Simulation summary

[r2SCAN+rVV10] t-Hf0.5Zr0.5O2 (001) slab in vacuum (P42/nmc, 2 cation layers), indexed on a 3.6 × 3.6 × 5.2 Å cell, Hf and Zr in alternate planes, in-plane lattice relaxed, with areas as cut, bare, held to its symmetry (remark: not checked against measurements; keeps its phase only while its symmetry is held; the k-mesh can miss a band edge): average ionization potential of the two surfaces = 8.66 eV, average electron affinity (EA) of the top and bottom surfaces = 3.35 eV, calculated E_gap (counting any surface states) = 5.31 eV
[r2SCAN+rVV10] M-phase (P21/c) ZrO2 (110) film with 8 layers of metal ions and vacuum on both sides, clean film held at +1.5% biaxial lattice strain (remark: not checked against measurements; the k-mesh can miss a band edge): average ionization potential of the two surfaces = 6.12 eV, average electron affinity (EA) of the top and bottom surfaces = 1.91 eV, calculated E_gap (counting any surface states) = 4.21 eV
[one-shot HSE06 on r2SCAN+rVV10 orbitals and geometries] Pca2_1 HfO2 (011) slab in vacuum (4 cation layers), c as the polar axis, unpassivated (remark: not checked against measurements; it may have no barrier to the lower form; only metastable; the k-mesh can miss a band edge): IE (positive polar face) = 6.51 eV, ionization potential of the negatively polarized surface = 7.19 eV, P+ surface electron affinity = 1.51 eV, depth of the conduction band minimum below the vacuum level of the negative polar face = 2.19 eV, calculated E_gap (counting any surface states) = 5.01 eV
[one-shot HSE06 on r2SCAN+rVV10 orbitals and geometries] freestanding anatase (I41/amd) TiO2 (112) slab with 6 cation layers, pristine surface (remark: not checked against measurements; the k-mesh can miss a band edge): average ionization potential of the two surfaces = 8.88 eV
[r2SCAN+rVV10] freestanding 6-cation-layer (001) slab cleaved from bulk C2/m β-Ga2O3, 12.2 × 3.0 × 5.8 Å cell setting, 2×1 lateral supercell, uptake of 5 H2O per 37 Å² of each surface (remark: the same calculation in HSE06 missed its lab check; some molecules are loosely bound and turn easily; sensitive to the arrangement of H; the k-mesh can miss a band edge): ionisation potential from the bulk valence band maximum averaged over the two faces = 8.24 eV
[one-shot HSE06 on r2SCAN+rVV10 orbitals and geometries] t-HfO2 (101) slab in vacuum (P42/nmc, 6 cation layers), both faces clean, 1 O vacancy and 2 substitutional Lu (Hf site, mid-film) per 45 Å² cell, (hkl) in the 3.6 × 3.6 × 5.2 Å setting (remark: not checked against measurements; includes the doped film's leaving its phase; the k-mesh can miss a band edge; 4f levels left out): E_vac − E_VBM at the surface with the higher E_vac = 7.49 eV, depth of the valence band maximum below the lower of the two surface vacuum levels = 7.26 eV, higher-vacuum-level-side electron affinity = 1.98 eV, χ (surface with lower E_vac) = 1.74 eV, calculated E_gap (counting any surface states) = 5.51 eV
[one-shot HSE06 on r2SCAN+rVV10 orbitals and geometries] t-HfO2 (101) slab in vacuum (P42/nmc, 6 cation layers), indexed on a 3.6 × 3.6 × 5.2 Å cell, bare, doped with 1 Al for Hf and 1 F for O per 45 Å² cell, dopants in the middle layers (remark: not checked against measurements; the doped film is only metastable; the k-mesh can miss a band edge): E_vac − E_VBM at the surface with the higher E_vac = 8.01 eV, depth of the valence band maximum below the lower of the two surface vacuum levels = 7.83 eV, higher-vacuum-level-side electron affinity = 2.17 eV, χ (surface with lower E_vac) = 1.99 eV, calculated E_gap (counting any surface states) = 5.84 eV